First-principles data

HSE run on Sc2Fe3Al (P6_3/mmc, No. 194), (10-10) facet, 12.9 Å film finished: total magnetic moment per atom = 0.93 μB per atom
GAM run on UAu2 (P6/mmm, No. 191), (10-10) facet, 4.1 Å film (remark: not the ground state) finished: total magnetic moment per atom = 1.38 μB per atom